crystal; case; method; remark; energy of the proposed path's top above the adsorbed reactant [eV]
reaction Co(tmeda)* → Co* + tmeda* on Al/Co-terminated CoAl(110); tmeda: tetramethylethylenediamine; RPBE//rev-vdW-DF2; "may include the slab's own magnetism; the program warned about an electronic state; no saddle was found on the path"; 1.54